Calculated properties

cubic perovskite strontium metasilicate, Gd atom occupying a Sr lattice site, 1 out of 8
functional: DD-PBE0
remark: doubtful
net magnetic moment of the simulation cell (spin only): 7 Bohr magnetons
maximum site-projected spin moment: 6.980 Bohr magnetons

shortite Na₂Ca₂C₃O₉, B atom occupying a C lattice site (site 1 of 2), 1 out of 6
functional: PBEsol
net magnetic moment of the simulation cell (spin only): 0.935 Bohr magnetons
maximum site-projected spin moment: 0.171 Bohr magnetons

KOsOCl₄, Rb atom occupying a K lattice site in a sheet, 1 out of 4
functional: PBEsol
remark: doubtful
net magnetic moment of the simulation cell (spin only): 2.658 Bohr magnetons

CsCaMnCl₆ (C2), I atom occupying a Cl lattice site (site 1 of 3), 1 out of 18
functional: SCAN
net magnetic moment of the simulation cell (spin only): 12 Bohr magnetons
maximum site-projected spin moment: 3.908 Bohr magnetons

CoNi₂AgAl₄ (P4/mmm), neutral Ni antisite on the Ag site, supercell size: 32 atoms
functional: PBEsol
remark: doubtful
net magnetic moment of the simulation cell (spin only): 1.754 Bohr magnetons

BaCu₂O₂ (I4₁/amd), Ti atom occupying a Ba lattice site, 10% Ti doping
functional: r²SCAN
remark: doubtful: the moment doesn't fit the electron count, so bands are partly filled on this k-mesh
net magnetic moment of the simulation cell (spin only): 0.919 Bohr magnetons
maximum site-projected spin moment: 0.742 Bohr magnetons

hafnium(IV) silicate (HfSiO₄) (I4₁/amd), Cd atom occupying a Si lattice site, 1 out of 6
functional: PBEsol
net magnetic moment of the simulation cell (spin only): 1.999 Bohr magnetons
maximum site-projected spin moment: 0.374 Bohr magnetons

rhombohedral BiFeO3 (R3c), Ga substituting for Fe, 1 in 8
functional: r2SCAN+rVV10
net magnetic moment of the simulation cell (spin only): 5 Bohr magnetons
maximum site-projected spin moment: 3.904 Bohr magnetons

HfZr₂SnSe₈ (P3̄m1), vanadium atom occupying a Hf lattice site, 1 out of 4
functional: optB88-vdW
remark: doubtful
net magnetic moment of the simulation cell (spin only): 1.008 Bohr magnetons

titanous chloride (TiCl₃) (C2/c), neutral vacancy on the Cl sublattice (site 1 of 3), supercell size: 32 atoms
functional: r2SCAN+D3(BJ)
net magnetic moment of the simulation cell (spin only): 9 Bohr magnetons
maximum site-projected spin moment: 1.177 Bohr magnetons

ScMnF₅ (C2/c), In atom occupying a Mn lattice site, 1 out of 4
functional: LDA
net magnetic moment of the simulation cell (spin only): 16 Bohr magnetons
maximum site-projected spin moment: 4.862 Bohr magnetons

KCeSiS4 (P21/m), N substituting for S (site 2 of 3), 6.25% N
functional: LDA+U
net magnetic moment of the simulation cell (spin only): 3 Bohr magnetons
maximum site-projected spin moment: 0.993 Bohr magnetons

chromic iodide (CrI₃), Mn atom occupying a Cr lattice site in a sheet, 1 out of 8
functional: TPSS
net magnetic moment of the simulation cell (spin only): 25 Bohr magnetons
maximum site-projected spin moment: 3.900 Bohr magnetons

Ti4Cr2C3N3 (P3m1), P substituting for C (site 3 of 3), 1 in 12
functional: HSE06
net magnetic moment of the simulation cell (spin only): 14.64 Bohr magnetons
maximum site-projected spin moment: 2.605 Bohr magnetons

perovskite potassium vanadium trifluoride (Pm3̄m), Sr atom occupying a K lattice site, 1 out of 8
functional: vdW-DF-C09
remark: not the ground state
net magnetic moment of the simulation cell (spin only): 24.93 Bohr magnetons
maximum site-projected spin moment: 2.748 Bohr magnetons

In₈PAs₃Sb₄ (R3m), neutral P interstitial, supercell size: 48 atoms
functional: MS1
net magnetic moment of the simulation cell (spin only): 1.011 Bohr magnetons
maximum site-projected spin moment: 0.300 Bohr magnetons

Ba₂Cu₂Cd₂S₅ (C2/m), Ni atom occupying a Cu lattice site, 1 out of 6
functional: r²SCAN
net magnetic moment of the simulation cell (spin only): 1 Bohr magnetons
maximum site-projected spin moment: 0.814 Bohr magnetons

In₄Ga₃AlAs₈ (Pm), neutral vacancy on the In sublattice (site 3 of 4), supercell size: 32 atoms
functional: HLE16
remark: doubtful: the moment doesn't fit the electron count, so bands are partly filled on this k-mesh
net magnetic moment of the simulation cell (spin only): 2.699 Bohr magnetons
maximum site-projected spin moment: 0.453 Bohr magnetons

cotunnite-type calcium difluoride, Sc atom occupying a Ca lattice site, 1 out of 8
functional: r²SCAN
net magnetic moment of the simulation cell (spin only): 1 Bohr magnetons
maximum site-projected spin moment: 0.631 Bohr magnetons

NaTCM (NaC₄N₃) (P1̄), B atom occupying a C lattice site (site 2 of 4), 6.25% B doping
functional: r2SCAN+D4
net magnetic moment of the simulation cell (spin only): 1 Bohr magnetons
maximum site-projected spin moment: 0.233 Bohr magnetons

β-NaFeO2-type magnesium silicon nitride, Re atom occupying a Mg lattice site, 25% Re doping
functional: MVS
net magnetic moment of the simulation cell (spin only): 0.997 Bohr magnetons

Zn₅S₂Se₃ (Cm), Cu atom occupying a Zn lattice site (site 3 of 3), 1 out of 15
functional: PBEsol
remark: doubtful
net magnetic moment of the simulation cell (spin only): 0.194 Bohr magnetons
maximum site-projected spin moment: 0.049 Bohr magnetons

MgTeMoO₆, Ta atom occupying a Mo lattice site in a sheet, 1 out of 4
functional: BEEF-vdW
net magnetic moment of the simulation cell (spin only): 1 Bohr magnetons
maximum site-projected spin moment: 0.195 Bohr magnetons

Mn₅FeNi₄ (P4/m), neutral Mn antisite on the Ni site, supercell size: 30 atoms
functional: r²SCAN
net magnetic moment of the simulation cell (spin only): 75.95 Bohr magnetons
maximum site-projected spin moment: 3.755 Bohr magnetons

BaMnGa₃ (P4/mmm), Ge atom occupying a Ga lattice site, 1 out of 18
functional: r²SCAN
remark: doubtful
net magnetic moment of the simulation cell (spin only): 0.001 Bohr magnetons
maximum site-projected spin moment: 2.595 Bohr magnetons

RbSO₄F (P1̄), Cl atom occupying an O lattice site (site 4 of 4), 1 out of 16
functional: LDA
net magnetic moment of the simulation cell (spin only): 1 Bohr magnetons
maximum site-projected spin moment: 0.375 Bohr magnetons

InAl2NP2 (I-4m2), C substituting for N, 1 in 5
functional: PBEsol
net magnetic moment of the simulation cell (spin only): 0.989 Bohr magnetons
maximum site-projected spin moment: 0.371 Bohr magnetons

Cs₄TeHI (I4mm), neutral Te antisite on the I site, supercell size: 35 atoms
functional: r²SCAN
net magnetic moment of the simulation cell (spin only): 1 Bohr magnetons
maximum site-projected spin moment: 0.132 Bohr magnetons

YScTa2O8 (P2), neutral H interstitial, 24-atom cell
functional: PBEsol
net magnetic moment of the simulation cell (spin only): 1 Bohr magnetons
maximum site-projected spin moment: 0.139 Bohr magnetons

β-zinc molybdenum oxide, H atom occupying an O lattice site (2-fold site), 1 out of 16
functional: PBEsol
net magnetic moment of the simulation cell (spin only): 1 Bohr magnetons

wakefieldite (yttrium vanadate), Lu atom occupying a vanadium lattice site, 1 out of 6
functional: PBEsol
net magnetic moment of the simulation cell (spin only): 2.001 Bohr magnetons
maximum site-projected spin moment: 0.391 Bohr magnetons

Zn₃Ta₂O₈ (C2/c), Zr atom occupying a Ta lattice site, 1 out of 4
functional: optB86b-vdW
remark: doubtful: the moment doesn't fit the electron count, so bands are partly filled on this k-mesh
net magnetic moment of the simulation cell (spin only): 0.884 Bohr magnetons
maximum site-projected spin moment: 0.113 Bohr magnetons